DFT results

crystal  case  theory  nearest-neighbor distance from the molecule's N to surface Cu [Å]  largest relative Si–N bond length change (elongation) in the adsorbed molecule [%]  net Bader charge of the adsorbed molecule [e]
bare Cu(111)  tris(dimethylamino)silane adsorbed, 0.88 nm² cell  r²SCAN+rVV10  2.28  3  0.02